detailed balance with unit sticking on rev-vdW-DF2 predicts that RuF₃ adsorbate on Ru/Si-terminated RuSi(110) in the CsCl structure (remark: this method missed its lab check on binding energies) has a log10 of the desorption rate constant in s⁻¹ at 200 °C of -21.9, a log10 of the desorption rate constant in s⁻¹ at 300 °C of -14.7 and a log10 of the desorption rate constant in s⁻¹ at 400 °C of -9.6.
ωB97M-V//PBE0-D3(BJ) gives the gas-phase reaction SiH3(CF3) → SiH2 + CHF3 (remark: this method missed its lab check) a ΔH^‡(298 K), single step of 304.0 kJ mol⁻¹, a Gibbs activation energy of the one-step reaction at 298 K and 1 bar of 301 kJ mol⁻¹, a Gibbs activation energy of the one-step reaction at 500 K and 1 bar of 299 kJ mol⁻¹ and a Gibbs activation energy of the one-step reaction at 700 K and 1 bar of 299 kJ mol⁻¹.
rev-vdW-DF2//r²SCAN+rVV10 gives the reaction Hf(CF3COO)* + 3 F* → Hf vacancy + HfF3(CF3COO)(g) at a top Hf atom (originally bonded to 6 F) on (100)-oriented HfF$_{4}$ surface (surface unit cell of 1.52 nm²) (remark: not checked against measurements) a desorption energy of the volatile etch product of 3.02 eV.
ωB97M-V//ωB97X-D3(BJ) gives the gas-phase dissociation WCl5(NHMe)⁺ → WCl4(NHMe) + Cl⁺ (remark: not checked against measurements; the ion is at best metastable) a fragmentation energy at 0 K of 5.83 eV.
r²SCAN+rVV10 predicts that the etch reaction AlF3(s) + 3 CH3SH(g) → Al(SCH3)3(g) + 3 HF(g) of AlF$_{3}$ in its bulk form (space group R-3c) has a total reaction energy per atom removed of 5.70 eV.
r²SCAN gives N on O's site in amorphous In-Zn oxide (In:Zn = 2:1) (at an O site originally bonded to Zn at 1.98 Å, In at 2.12 Å, In at 2.12 Å, In at 2.59 Å, Fermi level at the conduction band minimum, against ½N2 and ½O2) (remark: a learned potential made the glass; not checked against measurements, and a related check on crystals missed; one site in one model) a formation energy of the defect in the +1 charge state of 5.29 eV.
r²SCAN+rVV10 gives an unsupported (100) nanosheet comprising 6 cationic layers of orthorhombic Pca21-Hf$_{0.5}$Zr$_{0.5}$O$_{2}$ (alternating hafnium and zirconium planes, polar along c, oxygen atoms added in peroxide form, 2 for every 26 Å² of each face) (remark: not checked against measurements) a layer-averaged cation Bader charge (cation layer 1, numbered from the positive face of the polarisation) of 2.60 e, a layer-averaged cation Bader charge (cation layer 2, numbered from the positive face of the polarisation) of 2.67 e, a layer-averaged cation Bader charge (cation layer 3, numbered from the positive face of the polarisation) of 2.67 e, a layer-averaged cation Bader charge (cation layer 4, numbered from the positive face of the polarisation) of 2.67 e, a layer-averaged cation Bader charge (cation layer 5, numbered from the positive face of the polarisation) of 2.67 e and a layer-averaged cation Bader charge (cation layer 6, numbered from the positive face of the polarisation) of 2.60 e.
PBEsol on rescaled r²SCAN geometries gives an unsupported nanowire of diameter 0.75 nm with its axis along [110], made of titanium(III) nitride (TiN) (space group Fm-3m) (14 atoms/cell, cell formula Ti$_{7}$N$_{7}$, 300 K, I ∥ wire axis) (remark: not checked against measurements) a Sharvin conductance of 2.73 G₀, a ballistic Landauer conductance per cross-sectional area G/A of 0.483 ×10¹⁵ S/m², a conductance per unit cross section relative to bulk in the ballistic limit of 0.381, a (σ/τ)/(σ/τ)_bulk at equal constant τ of 0.169 and a majority-spin fraction of the ballistic conductance of 61 %.